DFT results

Formula, Symmetry, Theory, Energy above the convex hull [meV per atom], E_coh per atom [eV per atom], Volumetric mass density [g/cc], SOC-corrected formation energy [eV per atom]
Ba3SrSn4O12, #47, DFT-r2SCAN, 10, 5.21, 6.96, -2.453